compound & system & theory & Si-O distance (bond to the leaving group) [Å] \\
\hline
the third intermediate in the aqueous cleavage of the Si-O bond of SiF3-OSiH3 (a cluster model of SiO2) by NH2O⁻ & 3 further explicit waters, etchant at 1 mol/L, associative path; at this point: adduct & B3LYP-D4/C-PCM & 1.673 \\